DFT results

sub-surface interstitial nitrogen below tetragonal MoSi$_2$(110) with Mo/Si termination (the most weakly bound atom of an adsorbed layer of 5.6 N atoms/nm² (3 per cell), with the others left on the surface, most stable site 2.15 to 4.3 Å deep) was studied in rev-vdW-DF2 (remark: this method missed its lab check on pure metals), where its energy referenced to nitrogen adsorbed on the surface equals 2.63 eV.